First-principles data

C2 Hf1 Ta1 V1 (C2, No. 5)
functional: RPA@r2SCAN
enthalpy of mixing ΔH_mix from the Immm end members HfV2C2 and HfTa2C2: 23.74 meV per atom